compound & symmetry & case & functional & result \\
\hline
NiSi (nickel monosilicide) & - & (001)-cut slab, about 11 Å thick, with cobalt in place of the outermost nickel & DFT (PBEsol) & density of states within about 0.2 eV of the Fermi energy 0.373 states/eV per atom \\
Lu2 N5 Sc3 & Immm, #71 & - & PET-OMAD-S+D3(BJ) (machine-learned potential) & heat of formation -2.0 eV per atom \\